Simulation summary

compound	case	method	remark	molecular adsorption energy (negative if bound) [eV]
a-Si3N4 slab terminated by NH2 (4.3 nm⁻²) and NH (4.3 nm⁻²)	HfCl4 adsorbed on a full inhibitor layer of 1,2-ethanedithiol (bound by ethanedithiol + NH2* → C2H5S2* + NH3; 3.4 per nm²), less one molecule per cell,, 1.16 nm² surface unit cell	optB88-vdW//r²SCAN+rVV10	not checked against measurements; one patch of a glass that a learned potential made; the reference layer relaxed to a lower form; the slab has a lower form	-1.25
amorphous Al2O3 surface with an OH density of 7.2 nm⁻²	benzenethiol adsorbed, 1.11 nm² surface unit cell	optB88-vdW//r²SCAN+rVV10	not checked against measurements; one patch of a glass that a learned potential made; the slab has a lower form	-1.18
clean W(110)	HfCl4 adsorbed on a full inhibitor layer of ethanethiol (bound by EtSH → C2H5S* + ½ H2; 6.1 per nm²), less one molecule per cell,, 1.48 nm² surface unit cell	r²SCAN+rVV10	not checked against measurements; it binds more strongly between the inhibitors	-0.54
methylated a-SiO2 (SiOCH model) with 2.8 Si-CH3 and 1.4 OH per nm²	tricarbonyl(trimethylenemethane)ruthenium adsorbed on a full inhibitor layer of butyltrihydroxysilane (bound by Si(nBu)(OH)3 → SiC4H11O3* + H*; 2.8 per nm²), 1.45 nm² surface unit cell	HSE06-D3(BJ)//r²SCAN+rVV10	not checked against measurements; one patch of a glass that a learned potential made; the slab may have a lower form	-0.59